* NbW4S8Se2 (Cm): r2SCAN density of states within about 0.4 eV of the Fermi level 0.241 states/eV per atom
* Hf3RhPd2Al3, (10-10) thin film, thickness t ≈ 12 Å (ordered-cell indices): LDA work function 4.21 eV